hybrid DFT (HSE06) gives the (100) surface of Sr2FeMoO6 (I4/m) (5.5 Å film) an EA of 2.55 eV.
HISS gives a (110) slab of tetragonal Ni2PdCo3 (P4/mmm) (7.1 Å thick layer) (remark: doubtful: it includes the strain energy of another functional's geometry) a surface energy γ of 0.85 J/m².
DFT-PBEsol gives Co_Ni in tetragonal NiZrHf2 (P4/mmm) (1/8 substitution) a DOS near EF (about ±0.4 eV) of 0.910 states/eV per atom.
DFT (r2SCAN) predicts that a (110) slab of orthorhombic MgBaH4 (Cmcm) (3.9 Å thick layer) has an EA of 1.36 eV.
optB88-vdW predicts that the (110) surface of MgZrAg (P4/nmm) (11.6 Å film) has a work function Φ of 3.55 eV.
MACE-MPA-0 (machine-learned potential) predicts that tetragonal GaPd7As2 (I4/mmm) has a bulk modulus of 136 GPa.
optB88-vdW gives the (10-10) surface of LaAg2Zn (R-3m) (7.9 Å film) (remark: doubtful: it includes the strain energy of another functional's geometry) a surface energy γ of 0.88 J/m².
hybrid DFT (HSE06) gives a (110) slab of monoclinic Er2Si2O7 (C2/m) (5.3 Å thick layer) a maximum local spin moment of 2.953 μB.